Simulation summary

Compound; Case; Functional; Remark; Binding energy to the surface (negative if bound) [eV]; Coverage-induced change in adsorption energy from the clean surface (positive if weaker) [eV]
SiCl₄ on Si-terminated IrSi(011) (cell axes b < a < c) pre-covered with 7.6 Cl/nm²; periodic surface cell of 1.57 square nanometres; optB88-vdW//rev-vdW-DF2; the same calculation in rev-vdW-DF2 missed its lab check on clean surfaces; -0.48; 0.07